First-principles data

| Formula | Symmetry | Functional | Result | experiment |
|---|---|---|---|---|
| beryllium manganese fluoride BeMnF4 | I4_1/amd, No. 141 | r2SCAN+U | density 3.61 g/cm³; energy above competing phases -3 meV/atom | - |
| kermesite (Sb2OS2) | - | r2SCAN+D4 | density 4.78 g/cm³; energy above competing phases -5 meV/atom | density = 4.68 g/cm³ (kermesite, specific gravity) |
| Hf2ReIr intermetallic | Fm-3m, No. 225 | r2SCAN meta-GGA | density 17.67 g/cm³; energy above competing phases -73 meV/atom; cohesive energy 7.65 eV/atom; states at Fermi level 0.14 per eV per atom | - |
| Ag2IBr | P3m1 | r2SCAN+rVV10 | density 5.46 g/cm³; energy above competing phases 53 meV/atom; cohesive energy 2.62 eV/atom | - |
| ZrPtSn intermetallic | F-43m, No. 216 | r2SCAN meta-GGA | density 10.37 g/cm³; energy above competing phases -266 meV/atom; cohesive energy 6.00 eV/atom | - |
| lithium chromium vanadium oxide Li2CrVO4 | P4_122, No. 91 | r2SCAN meta-GGA | density 4.33 g/cm³; energy above competing phases 21 meV/atom; cohesive energy 5.32 eV/atom | - |
| Sr3Mn2Al2As2O5 | I4/mmm, No. 139 | r2SCAN meta-GGA | density 5.26 g/cm³; energy above competing phases 22 meV/atom; cohesive energy 5.18 eV/atom | - |
| zirconium titanium chromium germanide ZrTiCr2Ge2 | P-62m, No. 189 | r2SCAN meta-GGA | density 6.71 g/cm³; energy above competing phases 64 meV/atom; cohesive energy 4.67 eV/atom; states at Fermi level 0.42 per eV per atom | - |
| OsTeSe | P213 | r2SCAN meta-GGA | density 10.97 g/cm³; energy above competing phases 25 meV/atom; cohesive energy 4.49 eV/atom | - |
| NbVB3 | Cmcm | r2SCAN meta-GGA | density 6.39 g/cm³; energy above competing phases 9 meV/atom; cohesive energy 6.76 eV/atom; states at Fermi level 0.36 per eV per atom | - |
| ZrO2 | I4/mmm | DFT (PBE) | density 3.03 g/cm³; energy above competing phases 124 meV/atom; cohesive energy 7.44 eV/atom | ZrO2 (baddeleyite, P21/c): density = 5.826 g/cm³; ZrO2 (phase not stated): cohesive energy = 7.7 eV per atom (heat of atomization, solid oxide) |
| Zr3TiNi2 intermetallic | Fmm2, No. 42 | DFT (PBE) | density 6.91 g/cm³; cohesive energy 5.86 eV/atom; states at Fermi level 1.13 per eV per atom | - |